Relaxed structures from a DFT study of the reaction AlH(CH3)2* → AlH(CH3)* + CH3* on Al-terminated θ-CuAl2(001) precovered with 2.2 dmap per nm²

They can include metastable forms and reference structures, such as a clean host or a free molecule. Learned potentials proposed many of the starting structures, and made any amorphous part.

A slab (Al80C20Cu30H48N4O4), relaxed in rev-vdW-DF2 with the first 60 atoms held:
186
Lattice="13.5152 0 0 0 13.5152 0 0 0 27.5" pbc="T T F"
Al 2.275 0.068 6
Al 5.474 0.428 6
Al 13.447 2.275 6
Al 3.131 2.635 6
Al 7.681 2.771 6
Al 10.88 3.131 6
Al 5.338 4.978 6
Al 8.537 5.338 6
Al 13.087 5.474 6
Al 2.771 5.834 6
Al 10.744 7.681 6
Al 0.428 8.041 6
Al 4.978 8.177 6
Al 8.177 8.537 6
Al 2.635 10.384 6
Al 5.834 10.744 6
Al 10.384 10.88 6
Al 0.068 11.24 6
Al 8.041 13.087 6
Al 11.24 13.447 6
Cu 0 0 7.218
Cu 9.461 1.352 7.218
Cu 5.406 2.703 7.218
Cu 1.352 4.055 7.218
Cu 10.812 5.406 7.218
Cu 6.758 6.758 7.218
Cu 2.703 8.109 7.218
Cu 12.164 9.461 7.218
Cu 8.109 10.812 7.218
Cu 4.055 12.164 7.218
Al 3.987 0.924 8.435
Al 7.186 1.284 8.435
Al 11.736 1.419 8.435
Al 1.419 1.779 8.435
Al 9.393 3.627 8.435
Al 12.591 3.987 8.435
Al 3.627 4.122 8.435
Al 6.826 4.482 8.435
Al 1.284 6.33 8.435
Al 4.482 6.69 8.435
Al 9.033 6.826 8.435
Al 12.232 7.186 8.435
Al 6.69 9.033 8.435
Al 9.889 9.393 8.435
Al 0.924 9.529 8.435
Al 4.122 9.889 8.435
Al 12.096 11.736 8.435
Al 1.779 12.096 8.435
Al 6.33 12.232 8.435
Al 9.529 12.591 8.435
Cu 0 0 9.653
Cu 9.461 1.352 9.653
Cu 5.406 2.703 9.653
Cu 1.352 4.055 9.653
Cu 10.812 5.406 9.653
Cu 6.758 6.758 9.653
Cu 2.703 8.109 9.653
Cu 12.164 9.461 9.653
Cu 8.109 10.812 9.653
Cu 4.055 12.164 9.653
Al 2.284 0.129 10.703
Al 7.705 2.81 10.718
Al 0.391 7.967 10.707
Al 5.842 10.669 10.721
Al 11.202 13.391 10.741
Al 5.535 0.415 10.786
Al 13.415 2.31 10.789
Al 3.115 2.656 10.791
Al 10.893 3.13 10.809
Al 5.317 4.971 10.783
Al 8.528 5.32 10.786
Al 13.067 5.416 10.823
Al 2.796 5.813 10.784
Al 10.701 7.713 10.768
Al 5.011 8.151 10.804
Al 2.588 10.402 10.808
Al 10.348 10.876 10.81
Al 0.068 11.25 10.837
Al 8.128 8.562 10.854
Al 8.078 13.08 10.867
Cu 13.485 0.007 12.12
Cu 5.356 2.672 12.071
Cu 6.771 6.736 12.149
Cu 2.784 8.147 12.136
Cu 12.179 9.522 12.115
Cu 4.068 12.123 12.117
Cu 9.469 1.334 12.158
Cu 1.312 4.071 12.156
Cu 10.876 5.341 12.163
Cu 8.065 10.771 12.245
Al 11.779 1.571 12.883
Al 9.157 6.86 12.932
Al 4.416 9.824 12.872
Al 6.336 12.332 12.883
Al 3.888 0.914 12.973
Al 1.48 1.759 13.001
Al 9.25 3.679 13.021
Al 1.261 6.44 12.953
Al 4.439 6.474 12.989
Al 12.265 7.257 13.004
Al 0.94 9.5 12.973
Al 11.853 11.844 12.973
Al 1.815 12.196 12.98
Al 7.227 1.54 13.059
Al 6.736 4.424 13.084
Al 9.942 9.385 13.126
Al 3.581 4.009 13.17
Al 9.422 12.638 13.32
Al 12.791 4.49 13.51
Al 7.211 8.707 13.572
O 6.622 0.168 14.22
O 12.282 2.765 14.272
O 5.558 9.371 14.33
O 1.39 10.852 14.28
H 13.275 11.749 15.214
H 7.329 5.844 15.346
H 13.138 9.34 15.39
H 12.395 0.356 15.495
H 3.306 8.172 15.452
H 3.204 9.944 15.509
C 0.674 11.184 15.499
C 6.579 0.036 15.649
H 8.819 1.462 15.551
H 7.364 11.562 15.607
H 4.886 12.187 15.646
N 9.002 12.855 15.641
H 0.47 1.101 15.705
C 12.367 2.528 15.687
N 12.924 4.927 15.709
H 11.403 6.378 15.748
H 8.934 6.559 15.651
H 0.202 6.883 15.738
H 5.43 7.041 15.68
C 5.213 9.171 15.717
H 4.45 0.383 15.832
H 10.441 0.828 15.836
H 10.807 4.707 15.772
H 1.419 5.581 15.816
N 7.325 7.911 15.811
H 9.697 10.877 15.848
H 1.938 12.919 15.77
C 3.717 9.073 15.937
C 12.933 1.159 16.02
H 0.797 3.393 15.973
C 7.881 6.559 15.972
H 10.953 12.112 15.997
C 9.388 0.688 16.084
H 6.811 1.028 16.076
H 11.349 2.633 16.109
C 7.625 12.532 16.066
C 5.191 13.135 16.117
C 11.589 5.375 16.16
C 0.424 5.897 16.165
C 5.903 7.902 16.185
C 0.208 9.881 16.156
C 13.268 3.605 16.263
H 9.132 8.84 16.293
H 5.598 10.045 16.28
C 9.915 11.872 16.255
H 11.253 9.134 16.398
H 1.084 9.245 16.404
C 1.557 12.071 16.365
H 7.691 9.836 16.62
C 8.099 8.822 16.663
H 2.422 11.518 16.76
H 7.823 6.242 17.033
H 3.503 9.033 17.018
H 12.87 0.977 17.106
H 9.251 0.802 17.179
H 7.598 12.421 17.172
H 0.98 12.48 17.206
H 5.171 13.019 17.213
H 11.544 5.408 17.266
H 0.421 5.952 17.272
H 5.781 7.776 17.281
N 12.867 10.103 17.326
H 13.202 3.614 17.37
C 11.762 9.155 17.373
H 9.799 11.866 17.358
H 12.096 8.118 17.61
H 8.089 8.477 17.717
H 11.04 9.46 18.148
C 0.086 10.07 18.583
H 0.909 10.794 18.578
H 0.515 9.061 18.79
H 12.924 10.327 19.413
